Simulation summary

Formula  System  Functional  Remark  Electronic energy of the third transition state relative to the separated reactants (Si-O breaks) [kJ/mol]  Electronic energy of the product complex relative to the separated reactants [kJ/mol]
the aqueous cleavage of the Si-O bond of Si(OSiH3)2(OCH3)-OSiH3 (a cluster model of SiO2) by H3PO4  3 further explicit waters, etchant at 1 mol/L, associative path  ωB97M-V/SMD//B3LYP-D4  this method missed its lab check  -7.1  -42.1